Relaxed structures from a DFT study of B on Si's site at the threading edge (a-type) dislocation in SiC (P63mc)

They can include metastable forms and reference structures, such as a clean host or a free molecule. Learned potentials proposed many of the starting structures, and made any amorphous part.

The defect in the dipole's cell (BC240Si239, charge -1), relaxed in r2SCAN:
480
Lattice="13.9724 -16.1839 0.0157 16.7774 16.1839 -0.0009 0 0 10.0766" pbc="T T T"
Si 19.768 -5.718 0.014
Si 3.013 -3.27 0.006
Si 8.908 -3.337 0.007
Si 11.858 -3.201 0.007
Si 21.354 -2.874 0.049
Si 9.95 -0.526 0.007
Si 16.024 -0.377 0.008
Si 26.49 -0.411 0.014
Si 4.046 2.115 0.008
Si 7.644 2.1 0.021
Si 21.182 5.185 0.01
Si 16.814 13.046 0
Si 4.814 -0.771 0.075
Si 7.119 -0.806 0.111
Si 23.311 -0.325 0.068
Si 19.164 -0.235 0.09
C 14.84 -13.963 1.899
C 10.415 -11.265 1.89
C 13.492 -11.275 1.897
C 16.627 -11.303 1.907
C 8.992 -8.609 1.884
C 12.035 -8.611 1.892
C 15.119 -8.581 1.9
C 18.239 -8.55 1.906
C 21.334 -8.533 1.909
C 7.486 -6.016 1.877
C 10.506 -5.973 1.887
C 13.535 -5.905 1.895
C 16.63 -5.828 1.899
C 22.91 -5.751 1.908
C 19.781 -5.697 1.912
C 5.964 -3.473 1.85
C 8.915 -3.375 1.883
C 3.03 -3.263 1.888
C 11.858 -3.229 1.895
C 14.895 -3.161 1.896
C 24.641 -3.094 1.903
C 18.042 -3.023 1.904
C 21.473 -2.841 1.941
C 7.312 -0.771 1.932
C 4.685 -0.676 1.927
C 10.038 -0.55 1.886
C 1.842 -0.491 1.875
C 12.969 -0.456 1.889
C 15.974 -0.383 1.894
C 23.378 -0.403 1.944
C 26.535 -0.421 1.899
C 29.596 -0.445 1.897
C 18.951 -0.073 1.9
C 4.099 2.105 1.896
C 7.494 2.057 1.903
C 10.766 2.212 1.892
C 28.504 2.247 1.893
C 13.867 2.302 1.881
C 25.46 2.277 1.886
C 16.826 2.421 1.859
C 22.544 2.427 1.87
C 19.701 2.61 1.851
C 5.816 4.822 1.893
C 8.972 4.888 1.9
C 12.096 4.975 1.89
C 15.147 5.046 1.881
C 24.176 5.001 1.88
C 18.143 5.123 1.874
C 21.178 5.128 1.881
C 22.724 7.641 1.878
C 10.47 7.672 1.892
C 13.562 7.7 1.887
C 16.608 7.724 1.882
C 19.653 7.691 1.88
C 21.205 10.214 1.875
C 18.183 10.331 1.884
C 12.064 10.382 1.888
C 15.142 10.379 1.885
C 16.826 13.032 1.887
C 13.776 13.06 1.887
Si 13.202 -14.861 2.527
Si 11.912 -12.168 2.525
Si 15.015 -12.18 2.523
Si 10.494 -9.505 2.524
Si 13.566 -9.493 2.525
Si 16.675 -9.481 2.525
Si 19.792 -9.497 2.525
Si 9 -6.872 2.523
Si 5.95 -6.828 2.522
Si 12.034 -6.843 2.524
Si 15.106 -6.775 2.524
Si 18.233 -6.686 2.526
Si 21.337 -6.661 2.53
Si 4.455 -4.252 2.515
Si 7.459 -4.301 2.515
Si 10.429 -4.221 2.521
Si 13.422 -4.117 2.522
Si 16.534 -4.011 2.524
Si 26.149 -4.011 2.533
Si 22.979 -3.905 2.547
Si 19.785 -3.779 2.544
Si 5.987 -1.77 2.51
Si 8.738 -1.632 2.519
Si 3.197 -1.5 2.534
Si 11.575 -1.442 2.519
Si 14.565 -1.371 2.511
Si 24.899 -1.317 2.537
Si 28.003 -1.348 2.531
Si 17.694 -1.22 2.502
Si 5.693 0.992 2.473
Si 9.276 1.169 2.504
Si 2.365 1.259 2.505
Si 12.432 1.319 2.51
Si 26.907 1.345 2.526
Si 15.463 1.396 2.505
Si 23.886 1.379 2.536
Si 18.366 1.56 2.476
Si 4.206 3.923 2.5
Si 7.415 3.899 2.499
Si 10.587 4.019 2.509
Si 25.631 4.045 2.523
Si 13.675 4.092 2.512
Si 16.686 4.172 2.507
Si 22.636 4.182 2.53
Si 19.665 4.3 2.526
Si 8.928 6.729 2.515
Si 24.225 6.74 2.523
Si 12.033 6.779 2.516
Si 15.097 6.815 2.516
Si 18.124 6.849 2.52
Si 21.182 6.838 2.525
Si 19.669 9.413 2.521
Si 10.482 9.497 2.517
Si 13.589 9.485 2.517
Si 16.642 9.475 2.52
Si 15.263 12.149 2.519
Si 18.274 12.08 2.521
Si 17.067 14.807 2.516
Si 21.041 1.699 2.643
B 22.152 -1.421 2.714
C 22.068 -1.337 4.206
C 5.964 -1.86 4.327
C 13.256 -14.865 4.426
C 11.939 -12.172 4.421
C 15.034 -12.184 4.423
C 10.506 -9.509 4.416
C 13.576 -9.499 4.421
C 16.679 -9.487 4.428
C 19.792 -9.516 4.434
C 9.004 -6.881 4.407
C 12.033 -6.853 4.416
C 5.947 -6.836 4.403
C 15.099 -6.785 4.425
C 18.225 -6.704 4.434
C 21.333 -6.686 4.438
C 4.449 -4.279 4.388
C 7.46 -4.331 4.392
C 10.424 -4.246 4.405
C 13.399 -4.133 4.418
C 16.506 -4.027 4.429
C 26.175 -4.021 4.434
C 19.743 -3.819 4.444
C 8.763 -1.708 4.4
C 3.241 -1.523 4.408
C 11.533 -1.47 4.414
C 14.511 -1.398 4.41
C 28.072 -1.359 4.426
C 17.617 -1.279 4.399
C 25.007 -1.314 4.425
C 5.646 1.064 4.416
C 9.253 1.171 4.421
C 2.405 1.262 4.416
C 12.377 1.308 4.417
C 26.969 1.342 4.42
C 15.4 1.384 4.411
C 23.965 1.411 4.412
C 18.287 1.602 4.389
C 21.083 1.605 4.412
C 4.21 3.929 4.411
C 7.407 3.87 4.414
C 10.573 4.006 4.414
C 25.657 4.048 4.417
C 13.656 4.077 4.412
C 16.665 4.17 4.406
C 22.655 4.186 4.406
C 19.651 4.286 4.402
C 8.923 6.71 4.418
C 24.232 6.743 4.408
C 12.033 6.763 4.416
C 15.094 6.808 4.411
C 18.119 6.844 4.403
C 21.178 6.833 4.402
C 19.667 9.403 4.4
C 10.496 9.47 4.423
C 13.601 9.476 4.415
C 16.65 9.469 4.407
C 15.291 12.138 4.41
C 18.293 12.07 4.401
C 17.123 14.791 4.412
C 23.003 -3.986 4.457
Si 14.87 -13.97 5.046
Si 10.432 -11.272 5.045
Si 13.506 -11.283 5.043
Si 16.633 -11.309 5.039
Si 8.996 -8.615 5.043
Si 12.04 -8.62 5.043
Si 15.121 -8.589 5.043
Si 18.239 -8.561 5.044
Si 21.333 -8.542 5.046
Si 7.482 -6.036 5.042
Si 10.501 -5.988 5.043
Si 13.526 -5.915 5.042
Si 16.621 -5.839 5.044
Si 19.774 -5.715 5.042
Si 5.959 -3.521 5.045
Si 8.904 -3.429 5.048
Si 3.053 -3.279 5.035
Si 11.829 -3.245 5.041
Si 14.864 -3.173 5.041
Si 24.651 -3.083 5.046
Si 18.023 -3.05 5.046
Si 21.466 -2.905 5.014
Si 4.798 -0.695 5.001
Si 12.903 -0.469 5.045
Si 15.887 -0.375 5.042
Si 23.488 -0.368 4.98
Si 26.6 -0.432 5.044
Si 7.489 2.017 5.038
Si 4.1 2.118 5.022
Si 10.743 2.207 5.037
Si 28.541 2.235 5.046
Si 13.83 2.288 5.04
Si 25.503 2.272 5.045
Si 16.782 2.421 5.049
Si 22.568 2.418 5.032
Si 19.717 2.551 5.036
Si 5.816 4.811 5.029
Si 8.965 4.868 5.026
Si 12.088 4.963 5.033
Si 15.136 5.037 5.036
Si 24.188 4.999 5.043
Si 18.141 5.11 5.041
Si 21.174 5.105 5.034
Si 22.719 7.628 5.041
Si 10.474 7.659 5.033
Si 13.563 7.694 5.036
Si 16.611 7.717 5.038
Si 19.651 7.681 5.038
Si 21.202 10.198 5.04
Si 18.191 10.323 5.036
Si 12.073 10.379 5.036
Si 15.155 10.373 5.037
Si 16.856 13.023 5.036
Si 13.804 13.056 5.033
Si 22.922 -5.776 5.054
Si 7.281 -1.031 5.099
Si 9.966 -0.566 5.061
Si 1.917 -0.502 5.056
Si 29.657 -0.455 5.053
Si 18.723 -0.026 5.082
C 14.862 -13.965 6.941
C 10.433 -11.255 6.931
C 13.5 -11.271 6.934
C 16.625 -11.302 6.936
C 9.003 -8.587 6.924
C 12.039 -8.6 6.931
C 15.117 -8.582 6.936
C 18.237 -8.567 6.943
C 21.334 -8.543 6.946
C 7.487 -6.003 6.917
C 10.498 -5.952 6.925
C 13.526 -5.896 6.933
C 16.621 -5.838 6.942
C 19.761 -5.728 6.946
C 5.958 -3.499 6.907
C 8.876 -3.355 6.914
C 3.046 -3.278 6.905
C 11.82 -3.221 6.925
C 14.868 -3.16 6.932
C 18.016 -3.056 6.944
C 24.608 -3.067 6.947
C 21.329 -2.853 6.937
C 5.137 -0.782 6.875
C 6.777 -0.809 6.887
C 9.807 -0.551 6.939
C 2.039 -0.506 6.939
C 12.87 -0.465 6.93
C 29.68 -0.45 6.941
C 15.906 -0.402 6.922
C 26.599 -0.422 6.938
C 18.938 -0.29 6.884
C 23.54 -0.349 6.886
C 4.104 2.118 6.926
C 7.58 2.091 6.935
C 10.788 2.229 6.933
C 28.536 2.245 6.936
C 13.866 2.298 6.93
C 25.508 2.291 6.934
C 16.851 2.38 6.928
C 22.616 2.532 6.898
C 19.729 2.589 6.901
C 5.827 4.802 6.931
C 8.99 4.903 6.923
C 12.104 4.986 6.925
C 15.157 5.041 6.923
C 24.199 5.043 6.922
C 18.151 5.126 6.918
C 21.178 5.17 6.903
C 10.47 7.683 6.93
C 13.566 7.707 6.926
C 16.612 7.731 6.921
C 19.648 7.711 6.914
C 22.724 7.666 6.917
C 21.2 10.222 6.913
C 18.186 10.34 6.916
C 12.059 10.396 6.93
C 15.149 10.387 6.924
C 16.852 13.035 6.92
C 13.785 13.066 6.924
C 22.887 -5.738 6.957
Si 4.584 -2.491 7.546
Si 22.323 0.825 7.54
Si 13.348 -13.051 7.567
Si 16.516 -13.106 7.569
Si 11.983 -10.374 7.565
Si 15.079 -10.386 7.564
Si 18.227 -10.422 7.566
Si 8.956 -10.325 7.565
Si 7.488 -7.719 7.563
Si 10.52 -7.71 7.564
Si 13.567 -7.689 7.563
Si 16.665 -7.661 7.564
Si 19.781 -7.596 7.567
Si 22.878 -7.581 7.574
Si 5.96 -5.184 7.563
Si 8.966 -5.101 7.567
Si 11.971 -5.007 7.562
Si 15.03 -4.96 7.562
Si 18.146 -4.872 7.565
Si 24.493 -4.862 7.568
Si 21.323 -4.75 7.569
Si 7.348 -2.549 7.569
Si 10.251 -2.332 7.563
Si 13.263 -2.255 7.56
Si 16.341 -2.191 7.561
Si 26.256 -2.194 7.567
Si 19.535 -2.055 7.557
Si 23.079 -2.078 7.563
Si 3.758 0.343 7.565
Si 8.09 0.338 7.585
Si 0.559 0.446 7.559
Si 11.233 0.453 7.567
Si 14.29 0.519 7.566
Si 25.139 0.52 7.564
Si 28.202 0.475 7.57
Si 17.282 0.617 7.571
Si 20.111 0.909 7.551
Si 5.835 2.933 7.568
Si 9.12 3.095 7.557
Si 12.271 3.196 7.559
Si 27.059 3.162 7.567
Si 15.308 3.267 7.564
Si 24.114 3.307 7.562
Si 18.245 3.397 7.561
Si 21.19 3.473 7.552
Si 7.386 5.782 7.553
Si 10.517 5.866 7.554
Si 13.608 5.923 7.556
Si 22.711 5.949 7.562
Si 16.636 5.981 7.559
Si 19.657 5.993 7.56
Si 21.19 8.509 7.56
Si 12.02 8.601 7.555
Si 15.096 8.618 7.557
Si 18.143 8.595 7.557
Si 19.731 11.161 7.556
Si 13.636 11.289 7.555
Si 16.706 11.266 7.555
Si 18.426 13.904 7.555
Si 15.382 13.961 7.553
C 8.943 -10.318 9.448
C 7.491 -7.701 9.443
C 5.965 -5.152 9.435
C 8.982 -5.082 9.449
C 4.528 -2.476 9.429
C 7.405 -2.507 9.433
C 3.571 0.371 9.435
C 8.287 0.377 9.441
C 11.342 0.476 9.448
C 17.435 0.624 9.438
C 22.031 0.837 9.433
C 20.399 0.901 9.433
C 15.35 3.284 9.442
C 24.08 3.311 9.439
C 18.284 3.4 9.426
C 21.196 3.525 9.419
C 13.621 5.933 9.45
C 16.648 5.986 9.443
C 19.661 6.013 9.439
C 22.715 5.97 9.439
C 21.195 8.523 9.441
C 15.094 8.624 9.449
C 18.139 8.604 9.445
C 19.718 11.168 9.446
C 16.691 11.275 9.449
C 18.379 13.916 9.446
C 15.338 13.968 9.448
C 14.436 -15.724 9.459
C 16.489 -13.096 9.472
C 13.313 -13.039 9.462
C 11.969 -10.364 9.458
C 15.068 -10.378 9.466
C 18.226 -10.423 9.473
C 10.52 -7.701 9.452
C 13.567 -7.679 9.461
C 16.667 -7.654 9.467
C 19.779 -7.588 9.474
C 22.878 -7.58 9.476
C 11.985 -4.99 9.457
C 15.045 -4.946 9.461
C 18.156 -4.859 9.469
C 24.482 -4.859 9.469
C 21.323 -4.753 9.483
C 10.301 -2.308 9.452
C 13.312 -2.237 9.457
C 16.389 -2.173 9.462
C 26.215 -2.189 9.466
C 23.037 -2.091 9.466
C 19.587 -2.035 9.488
C 14.384 0.537 9.453
C 25.013 0.535 9.468
C 28.124 0.486 9.462
C 5.839 2.891 9.465
C 9.151 3.111 9.464
C 12.31 3.212 9.455
C 27.022 3.176 9.455
C 7.386 5.781 9.46
C 10.527 5.875 9.458
C 12.018 8.606 9.453
C 13.62 11.295 9.451
Si 14.809 -13.96 10.086
Si 13.478 -11.265 10.084
Si 16.609 -11.296 10.086
Si 10.409 -11.249 10.083
Si 8.993 -8.583 10.082
Si 12.033 -8.594 10.082
Si 15.114 -8.573 10.082
Si 18.238 -8.558 10.084
Si 21.334 -8.531 10.088
Si 7.487 -5.982 10.081
Si 10.506 -5.945 10.082
Si 13.537 -5.884 10.081
Si 16.634 -5.823 10.081
Si 22.886 -5.726 10.089
Si 5.958 -3.436 10.065
Si 14.908 -3.14 10.08
Si 24.58 -3.053 10.089
Si 18.058 -3.028 10.084
Si 1.907 -0.495 10.068
Si 12.963 -0.445 10.081
Si 29.593 -0.441 10.088
Si 10.844 2.243 10.078
Si 13.926 2.313 10.073
Si 25.445 2.294 10.084
Si 28.48 2.25 10.084
Si 16.919 2.389 10.063
Si 22.549 2.507 10.074
Si 19.806 2.574 10.068
Si 5.827 4.804 10.07
Si 9.005 4.917 10.077
Si 12.124 4.999 10.074
Si 24.176 5.036 10.08
Si 15.177 5.052 10.073
Si 18.177 5.125 10.076
Si 10.474 7.694 10.073
Si 13.568 7.717 10.074
Si 16.616 7.734 10.076
Si 19.652 7.722 10.08
Si 22.727 7.675 10.08
Si 21.204 10.242 10.079
Si 18.175 10.344 10.078
Si 12.047 10.408 10.073
Si 15.136 10.395 10.075
Si 13.749 13.079 10.075

The defect in the dipole's cell (BC240Si239, charge -1), relaxed in r2SCAN:
480
Lattice="13.9724 -16.1839 0.0157 16.7774 16.1839 -0.0009 0 0 10.0766" pbc="T T T"
Si 3.004 -3.275 0.005
Si 8.903 -3.331 0.009
Si 11.854 -3.198 0.007
Si 9.948 -0.522 0.007
Si 16.023 -0.38 0.007
Si 26.495 -0.414 0.013
Si 23.332 -0.295 0.019
Si 4.048 2.107 0.01
Si 7.652 2.1 0.023
Si 9.017 4.916 0.001
Si 21.178 5.197 0.008
Si 4.804 -0.776 0.076
Si 7.111 -0.803 0.112
Si 19.164 -0.245 0.07
C 19.708 2.609 1.843
C 14.842 -13.968 1.9
C 10.424 -11.255 1.891
C 13.494 -11.277 1.898
C 16.629 -11.312 1.908
C 8.997 -8.596 1.884
C 12.037 -8.607 1.893
C 15.118 -8.588 1.9
C 18.237 -8.564 1.906
C 21.337 -8.541 1.909
C 7.484 -6.011 1.877
C 10.504 -5.964 1.888
C 13.532 -5.905 1.895
C 16.622 -5.842 1.899
C 22.902 -5.762 1.906
C 19.764 -5.726 1.911
C 5.957 -3.475 1.85
C 8.908 -3.366 1.885
C 3.021 -3.266 1.887
C 11.854 -3.225 1.896
C 14.889 -3.165 1.897
C 24.613 -3.082 1.908
C 18.027 -3.049 1.902
C 21.386 -2.948 1.894
C 7.295 -0.761 1.937
C 4.675 -0.684 1.926
C 1.833 -0.496 1.876
C 10.033 -0.545 1.886
C 12.97 -0.456 1.89
C 15.98 -0.391 1.894
C 26.526 -0.419 1.902
C 29.587 -0.448 1.899
C 23.421 -0.314 1.903
C 18.963 -0.121 1.89
C 4.106 2.097 1.896
C 7.508 2.059 1.904
C 10.779 2.216 1.894
C 28.509 2.247 1.894
C 13.88 2.3 1.883
C 25.482 2.299 1.884
C 16.848 2.406 1.863
C 22.586 2.486 1.857
C 5.821 4.816 1.893
C 8.98 4.887 1.901
C 12.106 4.978 1.892
C 15.155 5.043 1.881
C 24.192 5.026 1.878
C 18.143 5.126 1.873
C 21.177 5.139 1.881
C 22.721 7.648 1.879
C 10.476 7.671 1.893
C 13.57 7.705 1.868
C 16.6 7.728 1.864
C 19.644 7.694 1.88
C 21.199 10.215 1.874
C 18.175 10.33 1.882
C 12.057 10.385 1.889
C 15.136 10.37 1.867
C 16.814 13.027 1.888
C 13.764 13.056 1.89
Si 13.205 -14.867 2.528
Si 11.917 -12.166 2.526
Si 15.017 -12.186 2.524
Si 10.497 -9.495 2.525
Si 13.566 -9.496 2.526
Si 16.674 -9.493 2.526
Si 19.795 -9.508 2.526
Si 8.999 -6.861 2.524
Si 5.944 -6.82 2.523
Si 12.03 -6.839 2.525
Si 15.098 -6.784 2.525
Si 18.22 -6.71 2.527
Si 21.332 -6.68 2.532
Si 4.447 -4.252 2.515
Si 7.454 -4.296 2.516
Si 10.422 -4.213 2.522
Si 13.414 -4.118 2.523
Si 16.516 -4.029 2.523
Si 26.141 -4.014 2.536
Si 22.974 -3.942 2.549
Si 19.728 -3.845 2.54
Si 5.976 -1.775 2.511
Si 8.727 -1.62 2.522
Si 3.188 -1.508 2.533
Si 11.571 -1.437 2.52
Si 14.562 -1.373 2.512
Si 27.999 -1.357 2.534
Si 24.903 -1.308 2.545
Si 17.68 -1.246 2.5
Si 5.713 0.973 2.471
Si 9.29 1.18 2.505
Si 2.367 1.25 2.505
Si 12.441 1.323 2.512
Si 15.473 1.395 2.506
Si 23.918 1.444 2.536
Si 26.917 1.35 2.529
Si 18.391 1.54 2.48
Si 4.211 3.913 2.501
Si 7.426 3.897 2.501
Si 10.6 4.025 2.511
Si 13.684 4.096 2.514
Si 25.643 4.067 2.524
Si 16.692 4.171 2.509
Si 22.653 4.231 2.53
Si 19.66 4.313 2.526
Si 8.939 6.725 2.517
Si 12.053 6.787 2.517
Si 15.099 6.822 2.515
Si 24.229 6.762 2.523
Si 18.107 6.861 2.52
Si 21.173 6.852 2.525
Si 19.659 9.416 2.521
Si 10.489 9.489 2.519
Si 13.594 9.481 2.516
Si 16.631 9.471 2.518
Si 15.254 12.129 2.52
Si 18.264 12.075 2.522
Si 17.058 14.796 2.518
Si 21.097 1.829 2.65
Si 21.887 -1.259 2.659
C 5.958 -1.863 4.328
C 13.257 -14.869 4.427
C 11.94 -12.172 4.422
C 15.036 -12.189 4.424
C 10.506 -9.504 4.417
C 13.574 -9.501 4.422
C 16.679 -9.495 4.428
C 19.795 -9.523 4.435
C 9.004 -6.872 4.407
C 12.03 -6.851 4.417
C 5.943 -6.829 4.403
C 15.094 -6.792 4.425
C 18.219 -6.716 4.434
C 21.33 -6.693 4.438
C 4.444 -4.279 4.388
C 7.456 -4.326 4.392
C 10.419 -4.239 4.406
C 13.393 -4.134 4.419
C 16.497 -4.04 4.429
C 26.163 -4.02 4.435
C 19.735 -3.834 4.443
C 8.754 -1.697 4.402
C 3.233 -1.528 4.408
C 11.529 -1.466 4.415
C 14.506 -1.402 4.411
C 28.061 -1.365 4.427
C 17.605 -1.301 4.396
C 21.971 -1.285 4.406
C 24.979 -1.309 4.429
C 5.657 1.054 4.416
C 9.263 1.179 4.423
C 2.406 1.256 4.417
C 12.386 1.309 4.418
C 26.971 1.342 4.422
C 15.41 1.381 4.411
C 23.969 1.421 4.413
C 18.309 1.578 4.393
C 21.12 1.686 4.388
C 4.214 3.922 4.411
C 7.414 3.869 4.415
C 10.584 4.011 4.416
C 13.663 4.077 4.413
C 25.661 4.057 4.418
C 16.672 4.163 4.406
C 22.67 4.221 4.406
C 19.647 4.293 4.403
C 8.93 6.708 4.42
C 12.048 6.772 4.423
C 15.095 6.807 4.408
C 21.171 6.843 4.402
C 24.236 6.761 4.408
C 18.102 6.854 4.411
C 19.661 9.406 4.398
C 10.492 9.471 4.422
C 13.598 9.475 4.411
C 16.642 9.467 4.403
C 15.282 12.12 4.418
C 18.286 12.067 4.4
C 17.114 14.783 4.413
C 22.985 -3.98 4.457
Si 14.873 -13.976 5.048
Si 10.438 -11.266 5.046
Si 13.509 -11.286 5.044
Si 16.636 -11.317 5.04
Si 8.998 -8.603 5.045
Si 12.04 -8.617 5.044
Si 15.12 -8.596 5.044
Si 18.24 -8.575 5.045
Si 21.34 -8.554 5.048
Si 7.478 -6.03 5.043
Si 10.498 -5.98 5.044
Si 13.522 -5.916 5.043
Si 16.615 -5.851 5.045
Si 19.769 -5.737 5.045
Si 5.952 -3.521 5.046
Si 8.896 -3.42 5.049
Si 3.043 -3.285 5.035
Si 11.824 -3.241 5.042
Si 14.857 -3.177 5.042
Si 18.01 -3.067 5.048
Si 4.788 -0.704 5.002
Si 12.898 -0.465 5.046
Si 15.871 -0.374 5.045
Si 26.599 -0.433 5.048
Si 23.49 -0.346 5.028
Si 7.499 2.018 5.039
Si 4.105 2.108 5.022
Si 10.753 2.215 5.039
Si 28.547 2.234 5.048
Si 13.837 2.294 5.042
Si 25.515 2.282 5.049
Si 16.793 2.419 5.049
Si 22.593 2.464 5.033
Si 19.725 2.56 5.038
Si 5.822 4.803 5.031
Si 8.975 4.867 5.029
Si 12.1 4.974 5.037
Si 15.141 5.043 5.039
Si 24.198 5.024 5.045
Si 18.134 5.124 5.045
Si 21.171 5.12 5.034
Si 22.713 7.637 5.042
Si 10.488 7.656 5.038
Si 19.635 7.687 5.041
Si 21.192 10.2 5.04
Si 18.178 10.319 5.037
Si 12.078 10.373 5.039
Si 13.804 13.042 5.039
Si 16.844 13.009 5.04
Si 22.921 -5.785 5.055
Si 24.649 -3.088 5.052
Si 21.446 -2.939 5.064
Si 7.267 -1.02 5.098
Si 9.961 -0.559 5.063
Si 1.909 -0.51 5.057
Si 29.654 -0.462 5.055
Si 18.676 -0.052 5.105
Si 13.588 7.706 5.079
Si 16.587 7.731 5.08
Si 15.15 10.344 5.08
C 14.863 -13.97 6.942
C 10.436 -11.25 6.932
C 13.502 -11.273 6.935
C 16.628 -11.309 6.936
C 9.003 -8.579 6.925
C 12.039 -8.598 6.931
C 15.118 -8.587 6.937
C 18.238 -8.577 6.944
C 21.342 -8.551 6.948
C 7.484 -5.998 6.917
C 10.496 -5.946 6.926
C 13.524 -5.897 6.934
C 16.618 -5.847 6.942
C 19.757 -5.744 6.946
C 5.953 -3.499 6.908
C 3.039 -3.282 6.904
C 8.872 -3.349 6.915
C 11.818 -3.218 6.926
C 14.866 -3.162 6.933
C 18.011 -3.067 6.942
C 24.602 -3.07 6.949
C 5.13 -0.785 6.876
C 6.772 -0.808 6.89
C 2.031 -0.515 6.939
C 9.808 -0.545 6.941
C 12.871 -0.463 6.932
C 29.678 -0.458 6.943
C 15.909 -0.404 6.925
C 26.601 -0.43 6.94
C 18.945 -0.301 6.889
C 23.55 -0.338 6.914
C 4.105 2.112 6.926
C 7.587 2.091 6.936
C 10.8 2.236 6.935
C 28.539 2.243 6.938
C 13.875 2.299 6.931
C 25.514 2.296 6.935
C 16.859 2.378 6.928
C 22.625 2.55 6.897
C 19.73 2.594 6.901
C 5.832 4.796 6.932
C 9 4.902 6.924
C 12.123 5.002 6.928
C 15.162 5.04 6.922
C 18.138 5.142 6.919
C 24.204 5.056 6.923
C 21.174 5.18 6.902
C 10.493 7.682 6.932
C 19.624 7.718 6.915
C 22.716 7.673 6.917
C 21.194 10.224 6.913
C 18.18 10.338 6.913
C 12.057 10.394 6.929
C 13.787 13.043 6.927
C 16.839 13.013 6.921
C 22.888 -5.746 6.956
C 21.32 -2.884 6.965
C 13.666 7.763 6.964
C 16.513 7.788 6.96
C 15.141 10.27 6.963
Si 4.575 -2.496 7.546
Si 22.327 0.847 7.536
Si 20.113 0.913 7.544
Si 21.19 3.487 7.549
B 15.108 8.614 7.549
Si 13.353 -13.053 7.568
Si 16.519 -13.113 7.569
Si 11.987 -10.372 7.565
Si 15.082 -10.391 7.565
Si 18.23 -10.432 7.566
Si 8.961 -10.315 7.566
Si 7.483 -7.713 7.563
Si 10.52 -7.704 7.565
Si 13.567 -7.69 7.564
Si 16.665 -7.67 7.565
Si 19.785 -7.612 7.566
Si 5.952 -5.184 7.564
Si 8.962 -5.096 7.568
Si 11.969 -5.003 7.563
Si 15.027 -4.963 7.563
Si 18.142 -4.886 7.564
Si 24.5 -4.873 7.568
Si 21.323 -4.781 7.571
Si 7.34 -2.546 7.57
Si 10.247 -2.327 7.564
Si 13.259 -2.253 7.561
Si 16.336 -2.195 7.561
Si 26.263 -2.211 7.568
Si 19.527 -2.071 7.554
Si 23.081 -2.084 7.569
Si 3.751 0.336 7.566
Si 8.088 0.338 7.586
Si 0.556 0.438 7.56
Si 11.234 0.46 7.569
Si 14.289 0.525 7.567
Si 25.155 0.526 7.567
Si 28.206 0.47 7.571
Si 17.278 0.623 7.576
Si 5.839 2.926 7.569
Si 9.129 3.097 7.558
Si 12.284 3.212 7.56
Si 27.068 3.167 7.568
Si 15.313 3.278 7.564
Si 24.124 3.322 7.561
Si 18.241 3.413 7.559
Si 7.395 5.774 7.553
Si 10.534 5.869 7.554
Si 13.637 5.969 7.553
Si 16.612 6.028 7.556
Si 19.645 6.006 7.558
Si 22.708 5.959 7.562
Si 21.171 8.512 7.559
Si 8.925 8.591 7.557
Si 12.078 8.597 7.553
Si 18.088 8.596 7.554
Si 13.661 11.237 7.553
Si 16.673 11.22 7.552
Si 19.717 11.155 7.556
Si 15.378 13.944 7.553
Si 18.412 13.888 7.555
C 15.097 8.623 9.333
C 8.951 -10.309 9.448
C 7.49 -7.697 9.443
C 5.96 -5.152 9.435
C 8.98 -5.078 9.45
C 4.521 -2.479 9.429
C 7.4 -2.504 9.436
C 3.564 0.367 9.435
C 8.286 0.376 9.442
C 17.442 0.617 9.442
C 20.403 0.9 9.429
C 22.035 0.857 9.429
C 15.359 3.282 9.444
C 24.093 3.325 9.435
C 18.288 3.402 9.424
C 21.197 3.534 9.416
C 13.629 5.933 9.449
C 16.649 5.987 9.441
C 19.659 6.017 9.438
C 22.717 5.976 9.439
C 21.19 8.524 9.441
C 18.135 8.606 9.442
C 19.712 11.166 9.445
C 16.686 11.271 9.447
C 18.37 13.911 9.446
C 15.33 13.964 9.449
C 14.431 -15.727 9.46
C 16.49 -13.102 9.472
C 13.316 -13.041 9.463
C 11.974 -10.362 9.458
C 15.071 -10.382 9.467
C 18.229 -10.432 9.473
C 10.523 -7.695 9.453
C 13.569 -7.679 9.461
C 16.668 -7.663 9.467
C 19.779 -7.602 9.474
C 11.985 -4.987 9.458
C 15.044 -4.949 9.461
C 18.152 -4.871 9.467
C 24.477 -4.861 9.471
C 21.316 -4.779 9.476
C 10.299 -2.305 9.453
C 13.311 -2.237 9.458
C 16.387 -2.179 9.462
C 26.208 -2.192 9.47
C 19.579 -2.052 9.479
C 23.024 -2.087 9.475
C 11.344 0.477 9.45
C 14.389 0.534 9.455
C 25.025 0.545 9.465
C 28.122 0.485 9.464
C 5.843 2.886 9.466
C 9.16 3.11 9.465
C 12.32 3.214 9.456
C 27.031 3.181 9.454
C 7.392 5.775 9.461
C 10.535 5.873 9.458
C 8.91 8.597 9.46
C 12.022 8.608 9.452
C 13.614 11.29 9.45
Si 13.602 7.734 10.035
Si 16.587 7.751 10.039
Si 15.133 10.358 10.037
Si 14.811 -13.966 10.086
Si 13.481 -11.267 10.085
Si 16.612 -11.304 10.087
Si 10.415 -11.242 10.083
Si 8.994 -8.573 10.082
Si 12.034 -8.591 10.083
Si 15.114 -8.579 10.083
Si 18.238 -8.571 10.084
Si 21.341 -8.541 10.087
Si 7.483 -5.977 10.082
Si 10.503 -5.939 10.082
Si 13.534 -5.885 10.081
Si 16.628 -5.834 10.08
Si 19.759 -5.741 10.087
Si 22.891 -5.741 10.084
Si 5.952 -3.436 10.065
Si 14.902 -3.144 10.08
Si 24.576 -3.058 10.087
Si 18.046 -3.044 10.079
Si 21.324 -2.913 10.072
Si 1.899 -0.503 10.068
Si 12.963 -0.443 10.082
Si 29.59 -0.45 10.089
Si 10.854 2.247 10.079
Si 28.485 2.249 10.085
Si 13.933 2.317 10.074
Si 25.456 2.308 10.081
Si 16.925 2.392 10.064
Si 22.559 2.533 10.064
Si 19.808 2.58 10.059
Si 5.833 4.796 10.07
Si 12.139 5.007 10.074
Si 15.182 5.059 10.071
Si 18.171 5.135 10.072
Si 24.183 5.052 10.077
Si 10.491 7.692 10.072
Si 19.638 7.729 10.078
Si 22.722 7.683 10.079
Si 21.196 10.243 10.078
Si 18.164 10.34 10.075
Si 12.053 10.401 10.071
Si 16.805 13.032 10.075
Si 13.746 13.063 10.073
